According to PBEsol, a neutral Na monovacancy in NaLiNb<sub>2</sub>Se<sub>4</sub> (space group No. 164) (32-atom supercell) has a computed maximum bandgap in the neighbourhood of the Fermi energy of 0.587 eV and a computed highest occupied to lowest unoccupied eigenvalue gap of 0.000 eV.

At the DD-r2SCANH level, a neutral Sc antisite on the In site (site 3 of 3) in Sc<sub>2</sub>In<sub>3</sub>AlN<sub>6</sub> (space group No. 25) (48-atom supercell) shows a computed maximum bandgap in the neighbourhood of the Fermi energy of 2.399 eV and a computed highest occupied to lowest unoccupied eigenvalue gap of 2.399 eV.